Computed values

| Crystal | Symmetry | System | Method | Remark | Result |
|---|---|---|---|---|---|
| Al3 Ga1 P4 | P-43m | Pd substituting for Ga, an ordered alloy | HSE06 hybrid DFT | - | zero-phonon energy for electron capture at a centre of charge 0 1.28 eV; Franck-Condon shift d_FC for capture of an electron by a center of charge 0 0.19 eV; mean phonon energy of the q → q − 1 electron-capture transition with q = 0 37 meV; lower bound on the Huang–Rhys factor S for electron capture in charge state 0 5.3; classical ΔE_b for nonradiative electron capture at charge 0 1.50 eV; free-to-bound emission peak (radiative electron capture, initial q = 0) 1.08 eV |
| Mg1 Se4 Zn3 | P-43m | Pd substituting for Mg, an ordered alloy | r2SCAN with HSE06 band edges | - | zero-phonon line for hole capture in charge state -1 1.59 eV; Franck–Condon shift for hole capture at charge -1 0.31 eV; mean energy of the phonons coupled to hole capture by a centre of charge -1 17 meV; lower bound on the electron–phonon coupling strength (Huang–Rhys S) for hole capture at defect charge -1 18.2; classical energy barrier for hole capture by multiphonon emission at charge -1 1.34 eV; full width at half maximum of the emission band at 300 K for hole capture at charge -1 0.30 eV |
| O6 Pb2 Ti1 Zr1 | R3m | Ag substituting for Ti | DD-RSH-CAM | - | zero-phonon energy for electron capture at a centre of charge -2 3.00 eV; Franck-Condon shift d_FC for capture of an electron by a center of charge -2 1.50 eV; mean phonon energy of the q → q − 1 electron-capture transition with q = -2 57 meV; classical ΔE_b for nonradiative electron capture at charge -2 0.38 eV; free-to-bound emission peak (radiative electron capture, initial q = -2) 1.51 eV; emission bandwidth at 300 K for electron capture by a center of charge -2 0.77 eV |
| Al1 Ga1 Sb2 | P-4m2 | Mo interstitial defect, an ordered alloy | r2SCAN+rVV10 with HSE06 band edges | a lower state may be missing | zero-phonon energy for electron capture at a centre of charge +1 0.61 eV; Franck-Condon shift d_FC for capture of an electron by a center of charge +1 0.09 eV; emission bandwidth at 300 K for electron capture by a center of charge +1 0.16 eV |